Computed values

1. chalcopyrite AgInS2 (space group I-42d): derived from AMSET without the carriers' screening of phonons (r2SCAN's bands fitted to HSE06's, with spin-orbit coupling), and from the phonons' Boltzmann equation (r2SCAN+rVV10) figure of merit zT at 600 K and optimal electron doping, with κl scaled from its 300 K value 0.56
2. Nb8Os(321) surface (space group I4/mmm): r²SCAN work function 3.7 eV
3. AsAuS (space group P2_1): r2SCAN+rVV10 net magnetic moment μ 0.0 μ_B/atom
4. wolframite InO4Ta: HSE06 computed Eg 5.4 eV
5. HgMg2Te3 (space group Cc): Boltzmann equation in r2SCAN+rVV10 lattice thermal conductivity anisotropy ratio κ_max/κ_min at room temperature (BTE, r2SCAN) 1.21, 300 K lattice thermal conductivity (LTC) in the lowest-κ direction from r2SCAN Boltzmann transport calculations 1.06 W/mK, mean ratio of phonon line width to phonon frequency at room temperature (DFT-BTE, r2SCAN) 2.86 %, average lattice thermal conductivity at room temperature (r2SCAN+rVV10) 1.18 W/mK
6. Hf2N3Sc (space group P-3m1): r²SCAN r²SCAN fraction of the positive part of CTE(300 K) compensated by modes with γi < 0 0.00 %, αV/3 at room temperature (r2SCAN, full QHA) 6.9 ppm/K
7. zinc-blende CdTe: r²SCAN CB to CB+1 separation ΔE at the CBM k-point 3.92 eV, minimum splitting between the top two valence bands near the VBM 0.00 eV, hole effective mass in the lightest direction 0.60 mₑ, effective hole mass mh* along the direction of largest mass 0.60 mₑ, magnitude of the exchange splitting of the valence band edge 0.00 eV, splitting between the top two valence bands at the VBM 0.00 eV [measured: hole mass = 0.75 m_e (zincblende)]
8. O'3-NaNiO2 (space group C2/m), temperature: 300, grain: 20: r2SCAN+U Γ_4ph/Γ_total of heat-carrying phonons at room temperature (r2SCAN+U, BTE) 8.1 %, mean free path at which the normalized cumulative κph reaches 0.5 at room temperature in r²SCAN+U BTE calculations 18.5 nm
9. GaN5Sr6 (space group P6_3/mcm): r²SCAN net magnetic moment μ 0.0 μ_B/atom
10. FeMn2O6Ta (space group R3), temperature: 300: Boltzmann equation in r2SCAN mode-averaged phonon linewidth normalized by frequency at room temperature with the r2SCAN meta-GGA 2.8 %, r2SCAN BTE coherent share of κ_lat at room temperature 7.06 %
11. Na2Tl3Cd2Te5 (space group C2/m): r2SCAN+rVV10 transport spin polarization (negative if minority spins dominate) 0.00 %, rms Fermi velocity 4.36 10⁵ m/s, smallest principal value of the plasma frequency tensor 0.44 eV, ρλ product 72.4 10⁻¹⁶ Ω m², ρλ along the best axis 49.6 10⁻¹⁶ Ω m², ρλ along the worst axis 773.9 10⁻¹⁶ Ω m²
12. InRb3Sb2 (space group Ibam): r²SCAN ΔEf -0.6 eV/atom
13. Mo2N7Sr5 (space group P-1): HSE06 computed minimum direct energy gap 2.10 eV, crystallographic density Dx 4.85 g/cm3, energy relative to the most stable decomposition products -10 meV atom⁻¹
14. rhombohedral BaCN2: r²SCAN crystallographic density Dx 3.68 g/cm3, energy relative to the most stable decomposition products 53 meV atom⁻¹, atomization energy per atom 5.70 eV/atom [measured: BaCN2 (orthorhombic, Pn21a or Pnma): density = 3.11 g/cm³ (single crystal, X-ray density, X-ray diffraction)]
15. half-Heusler MgPtSb: r2SCAN, from the Fermi surface mean plasma frequency 6.35 eV
16. CTiV2 (space group Cmcm): PBEsol crystallographic density Dx 6.00 g/cm3, energy relative to the most stable decomposition products 60 meV atom⁻¹, density of states at the Fermi level 0.71 per eV per atom